[r²SCAN] YMg2Cu2 in I4/mmm: 4d orbital population per Y atom (occupied states) = 2.3, EF-referenced center of mass of the occupied Y 4d partial DOS = -1.88 eV, 3d orbital population per Cu atom (occupied states) = 9.8, EF-referenced center of mass of the occupied Cu 3d partial DOS = -3.16 eV
[r2SCAN+U] Mo16YO44 in P1: 4d orbital population per Y atom (occupied states) = 1.0, occupied Y 4d band centre relative to the VBM = -4.88 eV, 4d orbital population per Mo atom (occupied states) = 3.5, occupied Mo 4d band centre relative to the VBM = -5.27 eV, 2p orbital population per O atom (occupied states) = 4.8, occupied O 2p band centre relative to the VBM = -4.20 eV
[r²SCAN] InZn2V in P4/mmm: 3d orbital population per V atom (occupied states) = 4.2, EF-referenced center of mass of the occupied V 3d partial DOS = -1.61 eV, 3d orbital population per Zn atom (occupied states) = 10, EF-referenced center of mass of the occupied Zn 3d partial DOS = -7.75 eV, 5s orbital population per In atom (occupied states) = 1.4, EF-referenced center of mass of the occupied In 5s partial DOS = -6.59 eV
[r²SCAN] IrNiSc2 in P4/mmm: 3d orbital population per Sc atom (occupied states) = 1.9, EF-referenced center of mass of the occupied Sc 3d partial DOS = -2.63 eV, 3d orbital population per Ni atom (occupied states) = 8.9, EF-referenced center of mass of the occupied Ni 3d partial DOS = -2.06 eV, 5d orbital population per Ir atom (occupied states) = 8.1, EF-referenced center of mass of the occupied Ir 5d partial DOS = -3.16 eV
[r²SCAN] FeCr3V4 in P4/mmm: 3d orbital population per V atom (occupied states) = 3.9, EF-referenced center of mass of the occupied V 3d partial DOS = -1.70 eV, 3d orbital population per Cr atom (occupied states) = 5.2, EF-referenced center of mass of the occupied Cr 3d partial DOS = -1.64 eV, 3d orbital population per Fe atom (occupied states) = 6.8, EF-referenced center of mass of the occupied Fe 3d partial DOS = -2.50 eV
[r²SCAN] NiFe7 in Im-3m: 3d orbital population per Fe atom (occupied states) = 6.8, EF-referenced center of mass of the occupied Fe 3d partial DOS = -2.51 eV, 3d orbital population per Ni atom (occupied states) = 8.7, EF-referenced center of mass of the occupied Ni 3d partial DOS = -3.12 eV
[r²SCAN] CdRh2S4 in Fd-3m: 4d orbital population per Cd atom (occupied states) = 10, occupied Cd 4d band centre relative to the VBM = -8.38 eV, 4d orbital population per Rh atom (occupied states) = 7.8, occupied Rh 4d band centre relative to the VBM = -2.40 eV, 3p orbital population per S atom (occupied states) = 4.6, occupied S 3p band centre relative to the VBM = -3.41 eV
[r²SCAN] Al3Rh2Ni in P4/mmm: 3d orbital population per Ni atom (occupied states) = 8.9, EF-referenced center of mass of the occupied Ni 3d partial DOS = -2.47 eV, 4d orbital population per Rh atom (occupied states) = 8.5, EF-referenced center of mass of the occupied Rh 4d partial DOS = -3.51 eV, 3p orbital population per Al atom (occupied states) = 2.2, EF-referenced center of mass of the occupied Al 3p partial DOS = -4.71 eV
[r²SCAN] GaNi14Ti in P4/mmm: 4p orbital population per Ga atom (occupied states) = 2.7, EF-referenced center of mass of the occupied Ga 4p partial DOS = -4.46 eV
[r²SCAN] Sc15C19 in P4/mnc: 3d orbital population per Sc atom (occupied states) = 1.7, EF-referenced center of mass of the occupied Sc 3d partial DOS = -2.79 eV, 2p orbital population per C atom (occupied states) = 3.3, EF-referenced center of mass of the occupied C 2p partial DOS = -3.86 eV
[r²SCAN] Zn5La4Ge6 in Cmc2_1: 5d orbital population per La atom (occupied states) = 2.2, EF-referenced center of mass of the occupied La 5d partial DOS = -2.66 eV, 4f orbital population per La atom (occupied states) = 0.2, EF-referenced center of mass of the occupied La 4f partial DOS = -1.67 eV, 3d orbital population per Zn atom (occupied states) = 10, EF-referenced center of mass of the occupied Zn 3d partial DOS = -7.63 eV
[r²SCAN] YScIrCu in F-43m: 4d orbital population per Y atom (occupied states) = 2.4, EF-referenced center of mass of the occupied Y 4d partial DOS = -2.69 eV, 3d orbital population per Sc atom (occupied states) = 1.8, EF-referenced center of mass of the occupied Sc 3d partial DOS = -2.30 eV, 5d orbital population per Ir atom (occupied states) = 8.1, EF-referenced center of mass of the occupied Ir 5d partial DOS = -2.76 eV
[r²SCAN] MnNiRhGe in I-4m2: 4s orbital population per Ge atom (occupied states) = 1.4, EF-referenced center of mass of the occupied Ge 4s partial DOS = -10.08 eV, 4p orbital population per Ge atom (occupied states) = 3.1, EF-referenced center of mass of the occupied Ge 4p partial DOS = -4.69 eV
[r²SCAN] Rh4Ca3P4 in I-43m: 4d orbital population per Rh atom (occupied states) = 8.4, EF-referenced center of mass of the occupied Rh 4d partial DOS = -3.48 eV, 3p orbital population per P atom (occupied states) = 3.9, EF-referenced center of mass of the occupied P 3p partial DOS = -4.58 eV
[r²SCAN] PtRh2Sr6 in P-31m: 4d orbital population per Rh atom (occupied states) = 9.2, EF-referenced center of mass of the occupied Rh 4d partial DOS = -1.39 eV, 5d orbital population per Pt atom (occupied states) = 9.6, EF-referenced center of mass of the occupied Pt 5d partial DOS = -2.69 eV
[r²SCAN] Ga2SrSi2O8 in C2/c: 2p orbital population per O atom (occupied states) = 5.1, occupied O 2p band centre relative to the VBM = -2.15 eV
[r2SCAN+rVV10] In2CdPbI6 in R3: 6s orbital population per Pb atom (occupied states) = 2.0, occupied Pb 6s band centre relative to the VBM = -7.30 eV, 6p orbital population per Pb atom (occupied states) = 1.6, 4d orbital population per Cd atom (occupied states) = 10, occupied Cd 4d band centre relative to the VBM = -8.39 eV, 5s orbital population per In atom (occupied states) = 2.0
[r²SCAN] In2IrRh in Fm-3m: 4d orbital population per Rh atom (occupied states) = 8.5, EF-referenced center of mass of the occupied Rh 4d partial DOS = -2.61 eV, 5d orbital population per Ir atom (occupied states) = 8.2, EF-referenced center of mass of the occupied Ir 5d partial DOS = -2.85 eV, 5s orbital population per In atom (occupied states) = 0.9, EF-referenced center of mass of the occupied In 5s partial DOS = -7.28 eV
[r²SCAN] VO5P in P4_2/mbc: 3d orbital population per V atom (occupied states) = 2.9, occupied V 3d band centre relative to the VBM = -3.74 eV, 3p orbital population per P atom (occupied states) = 1.0, occupied P 3p band centre relative to the VBM = -5.29 eV, 2p orbital population per O atom (occupied states) = 4.8, occupied O 2p band centre relative to the VBM = -2.92 eV
[r²SCAN] CuAg5Au2 in Pbam: 3d orbital population per Cu atom (occupied states) = 9.8, EF-referenced center of mass of the occupied Cu 3d partial DOS = -2.46 eV, 4d orbital population per Ag atom (occupied states) = 9.9, EF-referenced center of mass of the occupied Ag 4d partial DOS = -4.78 eV, 5d orbital population per Au atom (occupied states) = 9.8, EF-referenced center of mass of the occupied Au 5d partial DOS = -4.48 eV
[r²SCAN] AlBaGe in P6_3/mmc: 5p orbital population per Ba atom (occupied states) = 6.0, EF-referenced center of mass of the occupied Ba 5p partial DOS = -13.84 eV, 3p orbital population per Al atom (occupied states) = 2.5, EF-referenced center of mass of the occupied Al 3p partial DOS = -3.09 eV, 4s orbital population per Ge atom (occupied states) = 1.3, EF-referenced center of mass of the occupied Ge 4s partial DOS = -9.07 eV
[r2SCAN+U] InCuRbF6 in Imma: 5p orbital population per In atom (occupied states) = 0.5, occupied In 5p band centre relative to the VBM = -3.98 eV, 2p orbital population per F atom (occupied states) = 5.7, occupied F 2p band centre relative to the VBM = -2.98 eV
[r²SCAN] Au3AgPd2 in Fddd: 4d orbital population per Pd atom (occupied states) = 9.5, EF-referenced center of mass of the occupied Pd 4d partial DOS = -2.12 eV, 4d orbital population per Ag atom (occupied states) = 9.9, EF-referenced center of mass of the occupied Ag 4d partial DOS = -4.42 eV, 5d orbital population per Au atom (occupied states) = 9.8, EF-referenced center of mass of the occupied Au 5d partial DOS = -4.12 eV
[r²SCAN] MgHfCu2 in P4/mmm: 5d orbital population per Hf atom (occupied states) = 3.4, EF-referenced center of mass of the occupied Hf 5d partial DOS = -2.39 eV, 3d orbital population per Cu atom (occupied states) = 9.7, EF-referenced center of mass of the occupied Cu 3d partial DOS = -3.44 eV
[r²SCAN] Ti5Ge3N in P6_3/mcm: 2p orbital population per N atom (occupied states) = 4.1, EF-referenced center of mass of the occupied N 2p partial DOS = -4.95 eV
[r²SCAN] SnZnCe in P6_3/mmc: 5s orbital population per Sn atom (occupied states) = 1.4, EF-referenced center of mass of the occupied Sn 5s partial DOS = -7.61 eV, 5p orbital population per Sn atom (occupied states) = 3.4, EF-referenced center of mass of the occupied Sn 5p partial DOS = -2.19 eV
[r²SCAN] CsScS2O8 in P-3m1: 2p orbital population per O atom (occupied states) = 4.9, occupied O 2p band centre relative to the VBM = -2.73 eV
[r²SCAN] Zr3RhAl3Si2 in P-62m: 4d orbital population per Zr atom (occupied states) = 3.2, EF-referenced center of mass of the occupied Zr 4d partial DOS = -2.51 eV, 4d orbital population per Rh atom (occupied states) = 8.5, EF-referenced center of mass of the occupied Rh 4d partial DOS = -3.39 eV, 3p orbital population per Al atom (occupied states) = 2.2, EF-referenced center of mass of the occupied Al 3p partial DOS = -4.00 eV
[r2SCAN+U] NiAu2GaO6 in C2/c: 4p orbital population per Ga atom (occupied states) = 0.7, occupied Ga 4p band centre relative to the VBM = -4.25 eV, 2p orbital population per O atom (occupied states) = 4.9, occupied O 2p band centre relative to the VBM = -3.41 eV
[r²SCAN] CaPtGa2 in Cmcm: 5d orbital population per Pt atom (occupied states) = 9.0, EF-referenced center of mass of the occupied Pt 5d partial DOS = -3.67 eV, 4s orbital population per Ga atom (occupied states) = 1.3, EF-referenced center of mass of the occupied Ga 4s partial DOS = -6.43 eV, 4p orbital population per Ga atom (occupied states) = 2.4, EF-referenced center of mass of the occupied Ga 4p partial DOS = -3.04 eV
[r²SCAN] Sc4CON2 in I4/mmm: 3d orbital population per Sc atom (occupied states) = 1.5, EF-referenced center of mass of the occupied Sc 3d partial DOS = -2.85 eV, 2p orbital population per C atom (occupied states) = 3.5, EF-referenced center of mass of the occupied C 2p partial DOS = -1.57 eV, 2p orbital population per O atom (occupied states) = 5.0, EF-referenced center of mass of the occupied O 2p partial DOS = -5.19 eV
[r²SCAN] Zn4Si2O7(OH)2 in Cm: 3d orbital population per Zn atom (occupied states) = 9.9, occupied Zn 3d band centre relative to the VBM = -3.72 eV, 1s orbital population per H atom (occupied states) = 0.3, occupied H 1s band centre relative to the VBM = -5.63 eV, 3p orbital population per Si atom (occupied states) = 0.9, occupied Si 3p band centre relative to the VBM = -4.27 eV